Compound, Symmetry, System, Theory, Average strain perpendicular to the loading direction [%]
Al3PSb2, P3m1, -1.6% uniaxial strain along [0001], r2SCAN, 0.352
TlHF2, R-3m, uniaxial [0001] strain of -1%, r2SCAN, 0.427